Crystal, Symmetry, Case, Theory, Result
IrWO5, Amm2, -, DFT-PBEsol, density of states within about 0.2 eV of the Fermi level 0.247 states/eV per atom
ferroelectric lithium tantalate, -, "niobium at the tantalum position, 1 out of 8", DFT-PBE, lattice constant a 5.192 Å; lattice constant c 13.93 Å; mean distance from the doped site to its 6 nearest neighbours 2.011 Å; change in volume per atom 0.012 %